First-principles data

DFT (PBEsol) gives the (11-20) surface of ScGaMgO4 (space group R3m) (5.0 Å film) (remark: doubtful: it includes the strain energy of another functional's geometry) a surface energy of 1.42 J/m2.

HSEsol gives cubic CaTiO3 (space group Pm-3m) a calculated band gap of 3.36 eV. As measured, CaTiO3 (orthorhombic perovskite, Pnma) has a band gap of 3.46 eV.

r2SCAN meta-GGA predicts that CoAuAs2 (space group P-3m1) has a density of states within about 0.2 eV of the Fermi level of 0.674 states/eV per atom and a mean Fermi velocity of 4.038 10⁵ m/s.

DFT (PBEsol) gives Si2CGe (space group P3m1) a volume of 15.0 Å³/atom.

DFT-LDA predicts that As_{Sn} in ordered Si0.5Ge0.25Sn0.25 (space group R3m) (1 in every 7 substituted) (remark: doubtful: it includes the strain energy of another functional's geometry) has a substitution energy of 0.02 eV.

MACE-MPA-0 (machine-learned potential) predicts that Sn4RbP3O12 (space group F-43c) has a bulk modulus of 21 GPa.

SevenNet-l3i5 (machine-learned potential) predicts that NbFeTe3 (space group P21/m) (remark: doubtful: it includes the strain energy of another functional's geometry) has a formation energy of -0.30 eV/atom.

HSE06@PBE gives ordered In0.75Ga0.25Te0.25Se0.75 (space group Cm) a calculated smallest direct gap of 0.878 eV.